First-principles data

compound	space group	theory	result	experimental value
Ag₂TeS₃	P1̄, #2	HSE	calculated smallest valence-to-conduction band separation at the same k-point 1.28 eV	-
K₂CuBi	Cmcm, #63	HSEsol	E_f -0.3 eV atom⁻¹	-
NaFeI₂F₂	I4₁22, #98	r2SCAN+U	total magnetic moment per atom 0.0 μ_B/atom	-
lepidocrocite (FeO2H)	Cmcm	r2SCAN+U	largest atomic magnetic moment 3.95 Bohr magnetons; spontaneous magnetization 0.00 T; E(lowest non-FM order) − E(FM) -106 meV per magnetic atom	FeO2H (goethite, Pnma): ordered moment 3.8 μB (for Fe); FeO2H (α, goethite, Pnma): saturation magnetisation 0.0025 T (298 K, approximate, weak ferromagnetism of antiferromagnet)